Calculated properties

* CuGe2P3 in No. 44, neutral O_i center, 30-atom cell: PBEsol density of states within about 0.4 eV of the Fermi level 0.114 states/eV per atom
* Pt3Zn2 in No. 123, (110) slab, 6.0 Å film: LDA (remark: doubtful: it includes the strain energy of another functional's geometry) surface energy 2.40 J/m2
* HfGa2-type TiAl2, (001) slab, 12.1 Å film: r2SCAN mean distance to the nearest neighbour 2.723 Å, distance between the film's outermost nuclei 10.24 Å, shortest distance between two atoms 2.686 Å
* Ba2EuCu6Al3 in No. 12: r2SCAN bulk modulus 56 GPa
* FeRhCo2 in I-4m2: PBEsol volume 11.5 Å³/atom
* Hf2MoIn in No. 123: PBEsol density of states within about 0.2 eV of the Fermi level 0.561 states/eV per atom, mean Fermi velocity 4.298 10⁵ m/s
* InAu2Sb in No. 166, (11-20) slab, 4.2 Å film: PBEsol+D3 (remark: doubtful) density of states within about 0.2 eV of the Fermi level 0.332 states/eV per atom
* Ru4Rh3 in P63/m, (0001) surface, 8.5 Å film: HSE06 calculated band gap 0.00 eV